DFT results

Formula; System; Theory; Remark; Result
the reaction CCC* → C2* + C* on Al/Co-terminated CoAl(110); -; harmonic transition-state theory on r2SCAN+rVV10//rev-vdW-DF2; "the same calculation in rev-vdW-DF2 missed its lab check on barriers; the program warned about an electronic state; the slab's lower magnetic state isn't used"; log10 of the backward rate constant in site⁻¹ s⁻¹ at 300 °C and unit coverages 2.0
reaction N2* → 2 N* on Al/Cu-terminated θ-CuAl2(101); -; harmonic transition-state theory on rev-vdW-DF2; "this method missed its lab check on barriers; the surface itself rearranges"; log10 of the backward rate constant in site⁻¹ s⁻¹ at 300 °C and unit coverages -12.0
SiH3Cl* → SiH2Cl* + H* on the Si-terminated NiSi2(111) surface with 1.7 PF3/nm² preadsorbed; slab cell with a surface area of 1.15 nm²; harmonic transition-state theory on RPBE//rev-vdW-DF2; an adsorbed state may be short-lived; log10 of the backward rate constant in site⁻¹ s⁻¹ at 300 °C and unit coverages -0.2
the reaction CH3CH2OH* → CH3CHOH* + H* on Ir(111) precovered with 7.8 Cl per nm²; 1.03 nm² cell; harmonic transition-state theory on optB88-vdW//rev-vdW-DF2; "the same calculation in rev-vdW-DF2 missed its lab check on clean surfaces' barriers; the search may have missed a lower arrangement of the layer; the barrier may be too low, as DFT didn't follow the whole path"; "log10 of the backward rate constant in site⁻¹ s⁻¹ at 300 °C and unit coverages 12.2; log₁₀ of the reaction probability per gas-surface collision at 300 °C, without blocking by the layer -6.0"
reaction SiCl* → Cl* + Si* on Ru/Si-terminated CsCl-type RuSi(110) precovered with 6.2 P per nm²; slab cell with a surface area of 0.97 nm²; harmonic transition-state theory on optB88-vdW//rev-vdW-DF2; "the same calculation in rev-vdW-DF2 missed its lab check on clean surfaces' barriers; the surface itself rearranges; the barrier may be too high, as the path starts above the reactants' lowest state"; log10 of the backward rate constant in site⁻¹ s⁻¹ at 300 °C and unit coverages 12.6
BH3* → BH2* + H* on acac-precovered Mo(110) (2.3 acac/nm²); 1.75 nm² cell, acac: acetylacetonate; harmonic transition-state theory on RPBE//rev-vdW-DF2; "the layer rearranges into a higher form than its reference, and a lower one may exist; the layer has a lower arrangement that the search missed; the barrier may be too high, as the path starts above the reactants' lowest state"; log10 of the backward rate constant in site⁻¹ s⁻¹ at 300 °C and unit coverages 10.1
decomposition of chemisorbed or physisorbed RuH(PF3) to surface-bound Ru(PF3) and H on Al/Ru-terminated RuAl(110); -; harmonic transition-state theory on optB88-vdW//rev-vdW-DF2; "the same calculation in rev-vdW-DF2 missed its lab check on barriers; the barrier may be far too high, as the path may not begin at the reactant's lowest pose"; log10 of the backward rate constant in site⁻¹ s⁻¹ at 300 °C and unit coverages 11.3
the reaction Sc(CH3NC(CH3)NCH2)Cp2* → ScCp2* + CH3NC(CH3)NCH2* on Sc/Si-terminated ScSi(010) (axes c < a < b); -; harmonic transition-state theory on optB88-vdW//rev-vdW-DF2; "the same calculation in rev-vdW-DF2 missed its lab check on barriers; only an estimate, as no saddle converged"; log10 of the backward rate constant in site⁻¹ s⁻¹ at 300 °C and unit coverages 5.6
elementary step MoN(PF3)3* → MoN(PF3)2* + PF3* on the Mo/N termination of β-Mo2N(001); -; harmonic transition-state theory on rev-vdW-DF2; this method missed its lab check on barriers; log10 of the backward rate constant in site⁻¹ s⁻¹ at 300 °C and unit coverages 6.4
surface reaction SiH3Cl_ad → SiH2Cl_ad + H_ad on Si-terminated TaSi2(10-12) in the presence of 7.9 coadsorbed Br per nm²; slab cell with a surface area of 1.53 nm²; harmonic transition-state theory on optB88-vdW//rev-vdW-DF2; "the same calculation in rev-vdW-DF2 missed its lab check on clean surfaces' barriers; the surface itself rearranges; the layer rearranges into a higher form than its reference, and a lower one may exist; an adsorbed state may be short-lived; the layer has a lower arrangement that the search missed; may include a further rebuilding of the surface"; log10 of the backward rate constant in site⁻¹ s⁻¹ at 300 °C and unit coverages 3.8
NiCl2(ad) → NiCl(ad) + Cl(ad) on Al/Ni-terminated NiAl(110) precovered with CH3 at 7.5 × 10¹⁴ cm⁻²; slab cell with a surface area of 0.94 nm²; harmonic transition-state theory on RPBE//rev-vdW-DF2; "the layer rearranges into a lower form than its reference; an adsorbed state may be short-lived; the layer has a lower arrangement that the search missed; the saddle has no imaginary mode on a rigid slab; the layer rearranges into a higher form than its reference, and a lower one may exist; the barrier may be too low, as DFT didn't follow the whole path"; log10 of the backward rate constant in site⁻¹ s⁻¹ at 300 °C and unit coverages -0.8
reaction Ru(PhEt)* → Ru(cyclo[C(CHCH3)CHCHCHCHCH])* + H* on Ru(0001); PhEt: ethylbenzene; harmonic transition-state theory on rev-vdW-DF2; "this method missed its lab check on barriers; an adsorbate's ring lies on the surface, and has nearly left its metal"; log10 of the backward rate constant in site⁻¹ s⁻¹ at 300 °C and unit coverages 1.4
reaction Ni(iPr-dad)* → Ni* + iPr-dad* on Ni/Si-terminated NiSi(010) (axes b < a < c); iPr-dad: 1,4-diisopropyl-1,4-diazabutadiene; harmonic transition-state theory on optB88-vdW//rev-vdW-DF2; the same calculation in rev-vdW-DF2 missed its lab check on barriers; log10 of the backward rate constant in site⁻¹ s⁻¹ at 300 °C and unit coverages 7.9
reaction CH4* → CH3* + H* on Si-terminated IrSi(011) (axes b < a < c) precovered with 10.2 F per nm²; slab cell with a surface area of 1.57 nm²; harmonic transition-state theory on rev-vdW-DF2; "this method missed its lab check on clean surfaces' barriers; the surface itself rearranges; the layer rearranges into a lower form than its reference; an adsorbed state may be short-lived; the layer has a lower arrangement that the search missed; the search may have missed a lower arrangement of the layer; may include a further rebuilding of the surface; the products may have a lower form, or attract; may be too fast, as any rise to the separated fragments isn't counted; a reactant or product has no intact minimum"; log10 of the backward rate constant in site⁻¹ s⁻¹ at 300 °C and unit coverages 10.1
the reaction SiH4* → SiH3* + H* on Co/Si-terminated CoSi(100) precovered with 0.6 iPr-dad per nm²; 1.56 nm² cell, iPr-dad: 1,4-diisopropyl-1,4-diazabutadiene; harmonic transition-state theory on rev-vdW-DF2; "this method missed its lab check on clean surfaces' barriers; the saddle has no imaginary mode on a rigid slab; the saddle is mainly another motion than the bond's breaking"; "log10 of the backward rate constant in site⁻¹ s⁻¹ at 300 °C and unit coverages 6.8; log₁₀ of the reaction probability per gas-surface collision at 300 °C, without blocking by the layer 0.0"
the reaction CH3CH(CH3)O* → CH3CHCH3* + O* on Si/Ti-terminated Ti5Si3(0001); -; harmonic transition-state theory on rev-vdW-DF2; "this method missed its lab check on barriers; the program warned about an electronic state; an adsorbed atom has sunk below the surface"; log10 of the backward rate constant in site⁻¹ s⁻¹ at 300 °C and unit coverages -11.9
the reaction Si3H8* → SiH3SiH2* + SiH3* on Si-terminated Mo5Si3(110); -; harmonic transition-state theory on rev-vdW-DF2; "this method missed its lab check on barriers; it probably has a faster way to split; only an estimate, as no saddle converged; a reactant or product has no intact minimum"; log10 of the backward rate constant in site⁻¹ s⁻¹ at 300 °C and unit coverages -2.2
surface reaction CH3CH(CH3)CH3* → CH3CH(CH2)CH3* + H* over η2-CuAl(001) (Al/Cu termination, b < c < a setting); -; harmonic transition-state theory on RPBE//rev-vdW-DF2; -; "log10 of the backward rate constant in site⁻¹ s⁻¹ at 300 °C and unit coverages 0.5; log10 of the reactive uptake coefficient per gas-surface collision at T = 300 °C -18.0"
surface reaction CoCl2_ad → CoCl_ad + Cl_ad on Si-terminated CoSi2(111) in the presence of 5.4 coadsorbed Co per nm²; slab cell with a surface area of 1.12 nm²; harmonic transition-state theory on r2SCAN+rVV10//rev-vdW-DF2; "the same calculation in rev-vdW-DF2 missed its lab check on clean surfaces' barriers; may include the slab's own magnetism"; log10 of the backward rate constant in site⁻¹ s⁻¹ at 300 °C and unit coverages 10.6
reaction TaCp(CO)4* → Ta(cyclo[CCHCHCHCH])(CO)4* + H* on N-terminated ε-TaN(10-11); -; harmonic transition-state theory on r2SCAN+rVV10//rev-vdW-DF2; "the same calculation in rev-vdW-DF2 missed its lab check on barriers; an adsorbate's ring lies on the surface, and has nearly left its metal; a lower path, on which other bonds change too, may exist"; log10 of the backward rate constant in site⁻¹ s⁻¹ at 300 °C and unit coverages -5.7
reaction HCl* → Cl* + H* on Ni-terminated δ-Ni2Si(100) (axes b < a < c) precovered with 5.7 Cl per nm²; slab cell with a surface area of 1.05 nm²; harmonic transition-state theory on rev-vdW-DF2; this method missed its lab check on clean surfaces' barriers; log10 of the backward rate constant in site⁻¹ s⁻¹ at 300 °C and unit coverages 6.9
the reaction SiI2N(CH3)2* → N(CH3)2* + SiI2* on Mo/Si-terminated tetragonal MoSi2(110); -; harmonic transition-state theory on r2SCAN+rVV10//rev-vdW-DF2; "the same calculation in rev-vdW-DF2 missed its lab check on barriers; the barrier may be far too high, as the path may not begin at the reactant's lowest pose"; log10 of the backward rate constant in site⁻¹ s⁻¹ at 300 °C and unit coverages 4.6
reaction Rh(CH2CHCHCH2)(Cp)* + O* → Rh(Cp)* + CH2CHCH(CH2)O* on Rh(100); -; harmonic transition-state theory on r2SCAN+rVV10//rev-vdW-DF2; "the same calculation in rev-vdW-DF2 missed its lab check on barriers; the saddle is only one stage's, and another may be higher; a lower path, on which other bonds change too, may exist; DFT didn't follow the whole path"; log10 of the backward rate constant in site⁻¹ s⁻¹ at 300 °C and unit coverages -6.4
the reaction HfCp2Cl2* + SiI3* → HfCp2Cl* + SiClI3* on Si-terminated HfSi(210) (axes b < c < a); -; harmonic transition-state theory on optB88-vdW//rev-vdW-DF2; "the same calculation in rev-vdW-DF2 missed its lab check on barriers; an adsorbate has partly split; a pose with a barely broken bond is lower; only an estimate, as no saddle converged"; log10 of the backward rate constant in site⁻¹ s⁻¹ at 300 °C and unit coverages 6.0
formation of adsorbed Cp and SiI3 from adsorbed cyclo[CH(SiI3)CHCHCHCH] on silicon-terminated C49-TiSi2(021) (axis convention a < c < b); -; harmonic transition-state theory on optB88-vdW//rev-vdW-DF2; "the same calculation in rev-vdW-DF2 missed its lab check on barriers; the surface itself rearranges; an adsorbate has partly split"; log10 of the backward rate constant in site⁻¹ s⁻¹ at 300 °C and unit coverages -0.6
reaction SiH4* → SiH3* + H* on Si-terminated MnP-type RhSi(011) (axes b < a < c) precovered with 4.4 PF3 per nm²; slab cell with a surface area of 1.58 nm²; harmonic transition-state theory on optB88-vdW//rev-vdW-DF2; "the same calculation in rev-vdW-DF2 missed its lab check on clean surfaces' barriers; no saddle was found on the path"; log10 of the backward rate constant in site⁻¹ s⁻¹ at 300 °C and unit coverages 10.8
the reaction SiH2I2* → SiH2I* + I* on Si-terminated tetragonal WSi2(112) precovered with 4.8 CH3 per nm²; 1.24 nm² cell; harmonic transition-state theory on optB88-vdW//rev-vdW-DF2; "the same calculation in rev-vdW-DF2 missed its lab check on clean surfaces' barriers; the surface itself rearranges; the barrier may be too high, as the path starts above the reactants' lowest state; the layer rearranges into a higher form than its reference, and a lower one may exist"; log10 of the backward rate constant in site⁻¹ s⁻¹ at 300 °C and unit coverages 2.0
reaction Pt(MeCp)(CH3)2* → Pt(CH3)2* + (MeCp)* on Si-terminated PtSi(011) (axes b < a < c); -; harmonic transition-state theory on optB88-vdW//rev-vdW-DF2; "the same calculation in rev-vdW-DF2 missed its lab check on barriers; a pose with a barely broken bond is lower"; log10 of the backward rate constant in site⁻¹ s⁻¹ at 300 °C and unit coverages 4.1